Calculated properties

We ran HSE on Ga_As near the interface of pseudomorphic In₀.₅Ga₀.₅As on InP(001) (9.6 Å into the In0.5Ga0.5As from interface 2, at a site bonded to 2 Ga + 2 In) (remark: one site in one model; this method missed its lab check) and found that its effective correlation energy U (negative for negative-U behavior), charge state -1 is 0.30 eV.
When the reaction SiH3* + H* → SiH2* + H2(g) (elimination from an adsorbed fragment; the group's H leaves with the other site's H) at an atom of a step's edge and a top atom bonded to it (C-SiH3 and Si-H) on otherwise hydrogen-covered (0001) face of 4H-SiC with bilayer steps (2.62 nm² cell) is calculated with RPBE//r²SCAN+rVV10 (remark: not checked against measurements), the activation barrier from the start of the path is 2.92 eV and the activation energy of the reverse reaction starting from the adsorbed products is 1.41 eV.
We ran PBEsol on HSE06 geometries on a defect pair of a nitrogen substitutional on oxygen and a scandium substitutional on hafnium in o-HfO₂ in Pca2₁, No. 29 (charge +3, spin 1/2, on the O site with 3 Hf at a mean 2.10 Å, about C1 symmetry, nucleus: Hf with 6 O at 2.04 to 2.23 Å and 1 N at 2.30 Å, 2.3 Å from the atom with the most spin) (remark: the electron may be partly the host's own; the isotropic part lacks core polarization) and found that its A_iso(¹⁷⁷Hf) is -6.92 MHz and its axial part (A∥ − A_iso)/2 of the ¹⁷⁷Hf hyperfine tensor is 0.90 MHz.
When the gas-phase dissociative ionization e⁻ + Mo(CO)4(py) → Mo(CO)3(py)⁺ + CO + 2 e⁻ (py: pyridine) is calculated with B2GP-PLYP-D3(BJ)//ωB97X-D3(BJ) (remark: not checked against measurements), the thermochemical reaction threshold ΔE(0 K) is 8.68 eV.
We ran r²SCAN on interstitial I in Pt in Fm-3m (most stable site, I next to 9 Pt, host Pt displaced off the lattice sites) (remark: run without spin, though r2SCAN would give the crystal moments) and found that its minimum I-Pt distance is 2.40 angstrom and its I offset from the closest perfect-lattice Pt position (a vacancy) is 0.72 angstrom.
We ran harmonic transition-state theory on r²SCAN+rVV10//rev-vdW-DF2 on the reaction Ti(N(CH3)2)3(Cp)* → Ti(N(CH3)2)2(Cp)* + N(CH3)2* on Si-terminated C54-TiSi2(111) precovered with 3.3 N(CH3)2 per nm² (1.82 nm² cell) (remark: the same calculation in rev-vdW-DF2 missed its lab check on clean surfaces' barriers; may be too fast, as any rise to the separated fragments isn't counted) and found that its log10(kf/s⁻¹) at 200 °C is -9.1, its log10(kf/s⁻¹) at 300 °C is -5.6, its log10(kf/s⁻¹) at 400 °C is -3.2 and its common logarithm of the reaction probability per surface collision from the gas phase at 300 °C, layer blocking not included is -17.9.
When the reaction Si-H + H2S → Si-SH + H2 of one molecule with one Si-H bond in a-Si:H (10% H, H₁₂Si₁₀₈ cell) (at one 1.49 Å bond picked as typical, with the attacked Si bonded to 2 H and 2 Si, and the leaving H to 1 Si) is calculated with r²SCAN on r²SCAN+rVV10 geometries (remark: barely checked against measurements; a learned potential made the glass; some cells of the glass have a lower form; probably about 0.2 eV too low, to judge by coupled cluster on molecules), the energy of the transition state with respect to the separated reactants (free molecule and glass) is 1.98 eV.
When an In atom (bonded to 6 O; 3.80 Å from the defect) at an O vacancy (charge +2; the missing O was bonded to 1 In, 2 Ga and 1 Zn; nearest metals In at 2.1 Å, Zn at 2.3 Å, Ga at 2.4 Å, Ga at 2.4 Å and In at 2.8 Å) in amorphous In-Ga-Zn oxide (In:Ga:Zn = 1:3:2) is calculated with r²SCAN (remark: such values missed their lab check, which had only other elements; a learned potential made the glass), the ¹¹⁵In nuclear quadrupole coupling constant (C_Q) is 48 MHz and the asymmetry parameter of the nuclear quadrupole interaction is 0.80.
When a single adatom of Bi at a step of type A (square microfacet) on Ti(0001) is calculated with transition-state theory on PBEsol (remark: the same calculation in r2SCAN+rVV10 missed its lab check on barriers), the hop-over (roll-over) step-descent rate per path at 25 °C is 0.00014 s⁻¹, the hop-over (roll-over) step-descent rate per path at 100 °C is 0.24 s⁻¹, the hop-over (roll-over) step-descent rate per path at 250 °C is 1100 s⁻¹ and the hop-over (roll-over) step-descent rate per path at 400 °C is 130000 s⁻¹.
We ran r²SCAN+rVV10 on ZB ZnO containing 4.17% manganese (cation basis) (stress-free, one quasi-random Zn46Mn2O48 cell) (remark: not checked against measurements) and found that its a lattice parameter is 4.546 angstrom.
We ran r²SCAN on HSE06 geometries on a defect pair of a fluorine substitutional on oxygen and interstitial hydrogen in hexagonal GeO₂ (charge +1, spin 1/2, about C1 symmetry, nucleus: O with 2 Ge at 1.77 to 1.78 Å, 2.42 Å from the atom with the most spin) (remark: this charge is never the stable one; in a test radical the isotropic part was over 25% off the all-electron value) and found that its a_iso(¹⁷O) is -171 MHz and its axial component of the ¹⁷O hyperfine tensor, (A∥ − A_iso)/2 is -14.1 MHz.
We ran HSE on a •N≡Ga3 dangling bond with an added H, near the interface of HfO₂ on GaN(0001) (1.2 Å into the GaN from interface 2, the N face, (000-1), of GaN against HfO2) (remark: one site in one model; a lower structure may be missing; not checked against measurements) and found that its ΔE(passivation) with H₂ molecules as the source or sink of atoms, for εF at midgap in GaN (negative values exothermic) is -1.53 eV.